## ordered Cd₀.₅Zn₀.₅Te [P-4m2]
PBEsol+U results
me*: 0.08 m_e

## AlBN2 [P3m1]
rVV10 results
mean atomic volume: 11.4 A^3/atom

## ordered Si₂.₅Ge₀.₅N₄ [Cc], [001]–[010] shear strain: +2.25%
DFT (PBEsol) results
mean nearest-neighbour distance: 1.744 Å
shortest Si–neighbor distance in the first coordination shell: 1.722 Å
longest Si–neighbour distance in the first coordination sphere: 1.767 Å

## InAl₂P₃ [Cmc2₁]
GLLB-SC results
directionally averaged hole effective mass (harmonic mean): 0.420 m_e

## InGa2Al3P6 [P31m]
DFT (r2SCAN) results
mean atomic volume: 21.2 A^3/atom

## HgInGaTe₄ [I-4], biaxially strained by +0.75% in the (001) plane
DFT (PBE) results
mean atomic volume: 36.1 A^3/atom

## RuNi [R-3m]
DFT (PBEsol) results
density of states within about 0.2 eV of the Fermi energy: 1.337 states/eV per atom
Fermi velocity averaged over the Fermi surface: 3.662 10⁵ m/s

## In₄N₃Cl₃ [Cm], biaxially strained by +0.5% in the (001) plane
DFT (PBEsol) results
E_strain: 0.211 meV/atom
average of the two in-plane principal stresses (tension taken as positive): 0.401 GPa